Calculated properties

Formula & Space group & Functional & Volume per atom [A^3/atom] \\
\hline
MgIrCuIn & F-43m, cubic & r2SCAN & 15.8 \\
CeNiB4 & I4/mmm, tetragonal & r2SCAN & 10.3 \\
Pb4O2(SO4)(OH)2 & P-1 & r2SCAN+rVV10 & 15.2 \\
Sr8P5Se & I-4, tetragonal & r2SCAN+rVV10 & 28.1 \\
Ca2SbSe & C2/m & r2SCAN+rVV10 & 28.4 \\
CsIClF & R3m, rhombohedral & r2SCAN+rVV10 & 31.0 \\
TlAcGeS4 & P2_1/m, monoclinic & r2SCAN+rVV10 & 26.8 \\
CrOCl & Pmmn, orthorhombic & r2SCAN+U+rVV10 & 15.8 \\
Ni3Ge2 & Cmcm, orthorhombic & r2SCAN & 12.8 \\
Na2MnH9 & P-62m, hexagonal & r2SCAN & 8.1 \\
Ca2ScSbO6 & P2_1/m, monoclinic & r2SCAN & 12.2 \\
La10Sn3Bi3 & P-62m, hexagonal & r2SCAN & 34.8 \\